Simulation summary

* anatase-type TiO2, (101) film at -1% biaxial strain, space group C2/m, the ideal anatase cell's axes: PBEsol on r2SCAN+rVV10 geometries (remark: not checked against measurements) mean Born effective charge of Ti along a 6.45 e, mean Born effective charge of Ti along b 6.68 e, mean Born effective charge of Ti along c 5.71 e, mean Born effective charge of O along a -3.23 e, mean Born effective charge of O along b -3.34 e, mean Born effective charge of O along c -2.85 e